Calculated properties

Hf$_2$PtNiGe$_2$ (hafnium platinum nickel germanide) (space group R3m), using the Ti$_2$PtNiGe$_2$ cell parameters / MACE-MPA-0 (machine-learned potential) / K$_0$: 250 GPa
CaSnCl$_4$ (calcium tin chloride) (space group C2/m) / rev-vdW-DF2 / lowest zone-centre optic mode frequency (negative when imaginary): 38.13 cm⁻¹
Mg-Ta-Ni compound MgTaNi$_2$ (space group P4/mmm) / HSE06 hybrid DFT (remark: without LO-TO splitting) / highest optical phonon frequency at Γ: 266 cm⁻¹
V3MnIr4 (space group Cmmm) / PBEsol+DMFT / largest local d moment surviving at long times in the paramagnet: 1.899 μB / largest instantaneous d-shell moment m$_{inst}$: 2.705 μB / mass enhancement m*/m: 2.171
honeycomb layered Na$_3$SbCo$_2$O$_6$, parallel magnetic moments / DFT (PBEsol) / net spin moment: 0.50 μ_B/atom
TaVCN (space group R$\bar{3}$m) / AM05 / density of electronic states g(E) within roughly 0.2 eV on either side of the Fermi level: 0.394 states/eV per atom
Pd-Ni-Ag compound PdNi$_{12}$Ag$_3$ (space group P4/mmm) / EAM (force field) / volume: 12.6 A^3/atom
InGa$_2$NAsP (space group Pm) / SevenNet-0 (machine-learned potential) (remark: without LO-TO splitting) / highest optical phonon frequency at Γ: 440 cm⁻¹
BaCaTe$_2$ (barium calcium telluride) (space group P4/mmm) / TPSSh / calculated lowest direct bandgap: 2.186 eV
RbAsF4 (space group C2) / r2SCAN meta-GGA / volume: 18.4 A^3/atom
CrSCl (chromium sulfide chloride) (space group P3m1), P = 4 GPa / rev-vdW-DF2 / lattice constant a: 3.357 Å / lattice parameter c: 5.420 Å / volumetric mass density: 3.751 g/cm^3 / average nearest-neighbour interatomic distance: 2.347 Å / minimum first-shell coordination distance d$_{min}$ of Cr: 2.298 Å / distance from Cr to its farthest first-shell neighbor: 2.445 Å
Rh-In compound RhIn$_2$ (space group Fmmm) / PBEsol+DMFT / largest local d moment surviving at long times in the paramagnet: 0.057 μB / largest instantaneous d-shell moment m$_{inst}$: 1.126 μB / mass enhancement m*/m: 1.063
1T-nickel ditelluride / HSE12s / density of electronic states g(E) within roughly 0.2 eV on either side of the Fermi level: 0.443 states/eV per atom / mean magnitude of the group velocity on the Fermi surface: 6.047 10⁵ m/s
C$_6$H$_{10}$O$_3$ (space group P3$_2$), P = 2 GPa / r2SCAN+D3(BJ) / lowest zone-centre optic mode frequency (negative when imaginary): 41.85 cm⁻¹
C$_{14}$H$_{26}$NiO$_6$ (space group P$\bar{1}$) / PBEsol+SOC (remark: doubtful) / harmonic average of the effective mass of holes over crystal directions: 7.621 m0
BaSr2CaMg4Co4Ge8 (space group I4/mmm) / HSEsol / calculated bandgap energy: 0.00 eV
VPd6In (space group P4/mmm) / optB88-vdW / density of electronic states g(E) within roughly 0.2 eV on either side of the Fermi level: 0.603 states/eV per atom / spin polarisation near the Fermi level: 46.50 % / maximum site-projected spin moment: 0.691 μB
Pm2O3 (space group P-3m1) / DFT (PBEsol) / volume: 14.7 A^3/atom
Y$_5$Se$_7$ (yttrium selenide) (space group C2/m) / r2SCAN meta-GGA / volume: 26.0 A^3/atom
W2FeB2 (space group P4/mbm) / WC / calculated bandgap energy: 0.00 eV
C$_4$H$_8$N$_2$O$_2$Se (space group P$\bar{1}$), P = 4.5 GPa / rVV10 / harmonic average of the effective mass of holes over crystal directions: 2.490 m0
Ag-Cu-Sn compound AgCu$_3$Sn$_3$ (space group I4mm) / HSE12s / calculated bandgap energy: 0.00 eV
Y$_3$TiO (yttrium titanium oxide) (space group Pm$\bar{3}$m), using the Y$_3$ZrO cell parameters / AM05 / density of electronic states g(E) within roughly 0.2 eV on either side of the Fermi level: 1.337 states/eV per atom / spin polarisation near the Fermi level: 7.53 % / maximum site-projected spin moment: 0.746 μB
Ni-Al compound NiAl$_4$ (space group I4/m), +1.2% biaxial strain parallel to (001) / r2SCAN meta-GGA / density of electronic states g(E) within roughly 0.2 eV on either side of the Fermi level: 0.407 states/eV per atom / energy relative to the unstrained structure: 2.446 meV per atom / average in-plane normal stress (+ tensile, − compressive): 2.099 GPa